NaCu2 (Fd-3m), lithium-for-copper substitution, 1 in 16; PBEsol; DOS near EF (about ±0.4 eV) 0.283 states/eV per atom
anti-CdCl2-type dicesium oxide, (11-20) face, 18.6 Å film; PBEsol; electron affinity χ 1.37 eV; vs experimental value: Cs2O (R-3m): electron affinity 0.6 eV (n-type)
Al2SeS (P-6m2), neutral selenium-on-sulfur antisite, 32-atom cell; LDA; calculated largest energy gap near the Fermi level 1.056 eV; calculated HOMO-LUMO gap 1.056 eV
ScAlN2 (R-3m), (11-20) face, 9.2 Å film; PET-MAD-S 1.6 (machine-learned potential); surface energy γ 2.92 J m-2